Simulation summary

When Si-site Au in 3C-silicon carbide (F-43m) (3C polytype, charge -1, spin 1, about C3v symmetry, nucleus: Si with 4 C at 1.83 to 1.89 Å, 3.16 Å from the atom with the most spin, mean of 3 alike) is calculated with r²SCAN on HSE06 geometries (remark: the ground state is unsure; the isotropic part lacks core polarization), the ²⁹Si a_iso is 8.25 MHz and the A_dip(²⁹Si) (A∥ = A_iso + 2A_dip) is 0.21 MHz.
We ran ωB97M-V/SMD//B3LYP-D4 on the second intermediate in the aqueous cleavage of the Ge-O bond of Ge(OH)3-OSiH3 (a cluster model of SiGe's oxide) by H3PO4 (6 further explicit waters, etchant at 1 mol/L, associative path; at this point: adduct) and found that its WBI(Ge–O_leaving) is 0.38, its q_IAO(central Ge) is 1.75 e and its IAO partial charge of the leaving oxygen atom is -0.84 e.
When SiH2(NHtBu)2 adsorbed on W(110), with half a layer of O in threefold hollows (2×1) (coverage 0.59 per nm², reacted: split into SiC8H21N2 (on O) and H (on W), 1 Si-H bond opened) is calculated with r²SCAN+rVV10 (remark: not checked against measurements; other products may be lower), the reactive adsorption energy from the gas (negative if exothermic) is -2.24 eV.
When boundary diffusion of S in hcp Ru along the (20-21)[1-210] symmetric tilt boundary is calculated with RPBE (remark: the same calculation in r2SCAN missed its lab check), the excess energy of S on a substitutional site over the most favorable S configuration there is 0.00 eV, the ΔE(S_Ru–V_Ru) vs. the lowest-energy S configuration there is 0.60 eV and the energy of the S interstitial/interstitialcy relative to the lowest-energy S configuration there is 0.83 eV.
When a freestanding 0.77-nm-thick (0001)-oriented thin film of hexagonal Al3Ir (P6_3/mmc) (6 atomic layers, both faces Al-terminated and cut 1.32 Å above the next Al/Ir layer) is calculated with RPBE on rescaled r²SCAN geometries, the g(EF), electronic density of states per atom at the Fermi level is 0.344 states/(eV atom).
When H in an interstitial position in C-type scandium oxide (net spin 1 μB at charge 0 and 0 μB at charge -1) is calculated with HISS (remark: one charge is never the lowest (negative U); such barriers missed their lab check, and real ones can be far lower), the classical electron trapping barrier from configuration-coordinate potential energy curves, defect charge 0 before capture is 0.65 eV, the activation barrier for capture of an electron at charge 0, Marcus model is 0.66 eV and the ΔEb for h⁺ capture (Marcus), initial charge state -1 is 0.15 eV.
We ran r²SCAN+rVV10 on a rearranged form of fluorinated α-Al2O3(1-102), with terminal F and bridging F, after adsorbing 3.3 HF per nm² (1.22 nm² cell) (remark: a rebuilt layer, which a real surface needn't reach; from a provisional projection) and found that its mean H-O ICOHP for added H bonded to 1 O is -9.21 eV and its mean ICOBI per H–O bond, added H with 1 O neighbours is 0.73.
When a C atom (in C3H9Si; bonded to 3 H and Si; one of 2 alike) of the adsorbed product of the step SiMe3(NMe2) → SiMe3* + NMe2* on Re(0001) (clean surface) (coverage 0.95 per nm²) is calculated with RPBE ΔSCF on r²SCAN+rVV10 geometries (remark: not checked against measurements; the product may have lower forms), the core-level C 1s binding-energy shift (relative to C bonded to 3 H and Si in gaseous SiMe3(NMe2), after adding the adsorbate-free surface's work function) is -1.08 eV.
When a Ga atom (bonded to 4 O at 1.82 to 1.88 Å) (the higher in coupling of 2 such) in amorphous In-Ga-O with In:Ga = 1:5 (defect-free, quenched sample 5) is calculated with r²SCAN with semicore states (remark: such values missed their lab check; a learned potential made the glass), the C_Q(⁷¹Ga) is 16.3 MHz.
We ran PBEsol on the band of the O-H stretch of hydrogen-bonded OH bonded to Hf and Si (one mode per cell) at the reacting site before the step O-HfCl3* + H2 → O-HfHCl2* + HCl (earlier: HfCl4 binds at O-H and loses Cl as HCl) on (101) surface of α-cristobalite SiO2 with 4.9 Q³ silanols/nm² (1.6 nm² cell) and found that its mean bond length ⟨r⟩ of the stretching bonds is 0.998 Å.
When volume diffusion of Cl in fcc Ag is calculated with r²SCAN (remark: this method missed its lab check), the Em of the substitutional Cl–Ag vacancy pair is 0.73 eV and the migration barrier of the Cl interstitial or interstitialcy is 0.27 eV.
When Sn_4/H:Si(100)-(2×1), each dimer atom singly H-capped (lowest form found, unreacted with the surface) is calculated with r²SCAN+rVV10 (remark: this method missed its lab check; rests on an intact structure that is metastable against reacting with the surface), the binding energy per atom relative to free atoms (positive = bound) is 2.43 eV and the energy cost of dividing into two surface-bound clusters with 2 and 2 atoms is 2.05 eV.
When Hf-site Ba neighboring Hf-site Zr in monoclinic hafnium oxide (P2_1/c) (charge -2, atom: O with 1 Zr at 1.93 Å, 1 Hf at 2.05 Å and 1 Ba at 2.40 Å, 1.9 Å from the defect) is calculated with PBEsol ΔSCF on r²SCAN geometries (remark: such values missed their lab check), the O 1s binding energy shift with respect to the corresponding site in the pristine bulk is -0.99 eV and the O 1s XPS chemical shift vs. the mean of all oxygen sites in the defect-free crystal is -1.23 eV.
We ran harmonic transition-state theory on RPBE//rev-vdW-DF2 on SiHCl3* → SiCl3* + H* on Si-terminated CoSi2(111) with 16.1 Si/nm² preadsorbed (1.12 nm² cell) (remark: may be too fast, as any rise to the separated fragments isn't counted; the reactant is unbound in this method, so this means little) and found that its decadic logarithm of the forward rate coefficient in s⁻¹ at 200 °C is 4.3, its decadic logarithm of the forward rate coefficient in s⁻¹ at 300 °C is 5.7 and its decadic logarithm of the forward rate coefficient in s⁻¹ at 400 °C is 6.7.
We ran r²SCAN on the 12 O atoms (those within 4 Å of the defect) at an O vacancy (charge 0; the missing O was bonded to 3 Ga; nearest metals Ga at 1.5 Å, Ga at 1.6 Å, Ga at 2.3 Å, Ga at 3.4 Å and Ga at 3.4 Å) in amorphous Ga-Zn-O with Ga:Zn = 5:1 (remark: not checked against measurements; a learned potential made the glass) and found that its average initial-state O 1s core-level binding energy shift relative to the same atoms in the defect-free structure is 0.03 eV.
We ran HISS on B on Si's site near the interface of SiO2 on Si(001) (model 3) (1.8 Å into the Si from interface 1) (remark: one site in one model; shallow levels aren't counted; includes a wider rearrangement of the stack) and found that its q(EF = E_VBM), Si is 1 e and its stable charge state with the Fermi level at the conduction band minimum of Si is -1 e.